Calculated properties

crystal; theory; work of separation per unit area [J/m^2]; shortest distance across the interface [Å]; interface dipole potential [eV]
hexagonal SrCuAs(101̄0)/cubic SiGe(110); r²SCAN+rVV10; 1.28; 2.29; -1.19